First-principles data

Formula  Space group  System  Functional  Remark  Relaxation energy (charge +2, from the geometry of charge +1) [eV]  Huang Rhys factor (charge +2, from the geometry of charge +1)
θ-Al2O3  C2/m  vacancy of Al, on the Al site with 4 O neighbours at a mean 1.77 Å, net spin 3 μB at charge +2 and 2 μB at charge +1  HSE06  the same atoms are lower as another defect; the spin is unsure; from an extrapolated curve; such values missed their lab check  1.32  23